DFT results

Hf2NbCr2N5 [R3m], boron incorporated on the nitrogen sublattice (next to 3 Hf and 3 Nb), on 1 of 20 sublattice sites; r2SCAN; density of electronic states g(E) within roughly 0.4 eV on either side of the Fermi level: 0.280 states/eV per atom; degree of spin polarisation around E_F: 13.34 %; total spin magnetic moment of the cell: 21.28 μ_B; largest local magnetic moment (spin contribution): 2.600 μ_B